First-principles data

Crystal & Space group & System & Theory & Remark & Result \\
\hline
Ga2Al2SbP3 & Pm & - & PBEsol & - & volume 22.2 Å³/atom \\
Nb$_{2}$Co$_{3}$Ag(010) surface & Ama2 & thickness t = 8.3 Å & r²SCAN & - & work function 4.01 eV \\
Ta$_{5}$VSn$_{2}$ & P$\bar{4}$m2 & niobium incorporated on the vanadium sublattice, substituted fraction x = 1/4 & r²SCAN & - & lattice constant a 5.278 Å; lattice constant c 5.214 Å; mean distance from the doped site to its 14 nearest neighbours 3.079 Å; change in volume per atom 0.716 % \\
chalcopyrite CuBSe$_{2}$ & - & iridium incorporated on the copper sublattice, substituted fraction x = 1/8 & HSE06 & - & theoretical gap between filled and empty levels 0.934 eV \\
Rh$_{4}$Co & I4/m & - & PBEsol & - & bulk modulus 271 GPa \\
L21 FeCo$_{2}$Ga & - & scandium incorporated on the iron sublattice, substituted fraction x = 1/8 & r²SCAN & - & density of states within about 0.4 eV of the Fermi level 0.467 states/eV per atom; spin polarisation near the Fermi level -15.54 %; net spin moment of the cell 36.42 μB; largest spin moment on one atom 2.937 μB \\
NiFe(101) surface & I4$_{1}$/amd & thickness t = 12.5 Å & BEEF-vdW & - & net moment 1.72 μB/atom \\
HfGeTe(100) surface & P4/nmm & thickness t = 7.7 Å & PBEsol & - & theoretical band gap 0.00 eV \\
ZrS$_{2}$Br$_{2}$ & - & nanosheet & PBEsol & - & ionization energy 6.14 eV \\
BaMgPF(100) surface & P4/nmm & thickness t = 8.6 Å & r²SCAN+D4+SOC & - & ionization energy 3.83 eV \\
Ba$_{3}$CrN$_{3}$(0001) surface & P6$_{3}$/m & thickness t = 8.1 Å & WC & - & density of states within about 0.2 eV of the Fermi level 0.395 states/eV per atom \\
Zr2Si2TeSe & P4mm & S substituting for Se, 25% S & MS2 & doubtful: differences from other cells or methods may come from unequal k-meshes, smearings or other settings & density of states within about 0.4 eV of the Fermi level 0.175 states/eV per atom \\
NpSi2 & C2/c & neutral Si interstitial, 24-atom cell & HSE06 & - & density of states within about 0.4 eV of the Fermi level 0.444 states/eV per atom; spin polarisation near the Fermi level -0.97 %; net spin moment of the cell 0.583 μB; largest spin moment on one atom 3.595 μB \\
CdPd$_{3}$O$_{4}$ & Pm$\bar{3}$n & neutral palladium monovacancy, 32-atom simulation cell & PBEsol+DMFT & - & largest lasting moment of a d shell in the paramagnet 0.107 μB; largest instantaneous moment of a d shell 0.972 μB \\
Ag$_{6}$AsPO$_{6}$ & R3 & - & PBEsol & - & energy of formation -0.66 eV/atom \\
Y$_{8}$PtP$_{3}$Te$_{4}$ & R$\bar{3}$m & - & HSE06 & - & density of states within about 0.4 eV of the Fermi level 0.434 states/eV per atom \\
Si$_{3}$Ge$_{2}$Sn & P1 & neutral silicon monovacancy (site 4 of 6), 48-atom simulation cell, with respect to the elemental phases & PBEsol & doubtful: a label or description may not fit the structure that was computed & defect formation energy 1.19 eV \\
strontium fluorotitanate (SrTiF$_{6}$) & Fm$\bar{3}$m & vanadium incorporated on the titanium sublattice, substituted fraction x = 1/4 & PBEsol0 & - & theoretical gap between filled and empty levels 3.986 eV; net spin moment of the cell 1 μB; largest spin moment on one atom 0.955 μB \\
Ta$_{5}$VCo$_{10}$ & Immm & - & PBEsol & - & energy of formation -0.20 eV/atom \\
antifluorite lithia(311) surface & - & thickness t = 5.5 Å & HSE06 & - & electron affinity 1.10 eV \\
nickel(II) metavanadate (NiV$_{2}$O$_{6}$) & C2/c & (001) slab, thickness t = 8.0 Å & mBEEF & - & largest spin moment on one atom 1.673 μB \\
FeAuSb4 & P21/c & (010) surface, 12.8 Å film & PBEsol & - & surface energy 0.72 J/m2 \\
Mo6CoRh & Pm-3 & - & HSE06 & doubtful: it includes the strain energy of another functional's geometry & energy of formation 0.07 eV/atom \\
Hf$_{2}$SnS$_{5}$Se & - & nanosheet & LDA & - & electron affinity 5.77 eV \\
V4SeS7 & P3m1 & - & r²SCAN+D3(BJ) & - & net moment 0.33 μB/atom \\
La2AsSe & I41/amd & - & r²SCAN+SOC & - & density of states within about 0.4 eV of the Fermi level 0.415 states/eV per atom \\
OsTlOCl4 & - & P substituting for O in a sheet, 1 in 4 & PBEsol & - & density of states within about 0.4 eV of the Fermi level 0.482 states/eV per atom \\
ThNAt & P4/nmm & - & HSE06+D3(BJ) & - & theoretical smallest direct gap 3.551 eV; hole mass (harmonic mean over directions) 0.404 m_e \\
Ni$_{15}$In$_{4}$Sn & P4/mmm & - & HSE06 & doubtful & energy of formation -0.14 eV/atom \\
Hf$_{2}$CoNi & P4/mmm & titanium incorporated on the hafnium sublattice, substituted fraction x = 1/16 & HSE06 & doubtful: the cells may differ in a second way, such as a distortion that only some of them made, so their differences needn't come from the stated change & density of states within about 0.4 eV of the Fermi level 0.588 states/eV per atom \\
PdNi$_{2}$B & Cmcm & - & PBEsol+DMFT & - & largest lasting moment of a d shell in the paramagnet 0.096 μB; largest instantaneous moment of a d shell 1.035 μB; mass enhancement of the quasiparticles 1.386 \\
AgSn(100) surface & I4/m & thickness t = 15.9 Å & GAM & - & density of states within about 0.2 eV of the Fermi level 0.428 states/eV per atom \\